DFT results

Within r2SCAN meta-GGA, LiBePO4 [Pc] is found to have a formation energy from the elements of -2.69 eV per atom.